DFT results

[harmonic transition-state theory on rev-vdW-DF2] reaction MoCp(CO)2(NO)* → Mo(cyclo[CCHCHCHCH])(CO)2(NO)* + H* on Mo(110) precovered with 4.6 H per nm², lateral cell area: 1.75 nm² (remark: this method missed its lab check on clean surfaces' barriers; the barrier may be too high, as the path starts above the reactants' lowest state; may be too fast, as any rise to the separated fragments isn't counted): lg(k_fwd/s⁻¹) at 200 °C = -1.1, lg(k_fwd/s⁻¹) at 300 °C = 1.5, lg(k_fwd/s⁻¹) at 400 °C = 3.4, log10 of the probability of reaction per impinging gas molecule at 300 °C, provided the layer does not block it = 0.0